DFT results

At the rev-vdW-DF2 level, CCO on the Al/Ru-terminated (110) surface of RuAl shows a closest C(ads)–Ru(surf) contact of 2.05 angstrom, a closest C(ads)–Al(surf) contact of 2.08 angstrom, a d(C–C) in the adsorbate of 1.32 angstrom and a carbon–oxygen bond length in the adsorbate of 1.17 angstrom.
At the rev-vdW-DF2 level, CO adsorbed on Ru/Si-terminated CsCl-type RuSi(110) precovered with 8.2 SiCl per nm² (0.97 nm² cell) (remark: the layer rearranges into a lower form than its reference; the search may have missed a lower arrangement of the layer; the layer is metastable) shows a closest C(ads)–Ru(surf) contact of 1.91 angstrom and a carbon–oxygen bond length in the adsorbate of 1.16 angstrom.
According to r2SCAN+rVV10, SiMe3(NMe2) adsorbed on bare Ru(10-10) (coverage 1.09 per nm², intact) (remark: at best metastable, as a reacted form is lower in r2SCAN+rVV10) has a shortest bond length between an C atom of the adsorbate and an Ru atom of the surface of 2.60 angstrom, a shortest bond length between an N atom of the adsorbate and an Ru atom of the surface of 2.30 angstrom, a largest Δr(Si–N) upon adsorption of 0.079 angstrom, a largest Δr(C–N) upon adsorption of 0.036 angstrom and a largest Δr(C–H) upon adsorption of 0.024 angstrom.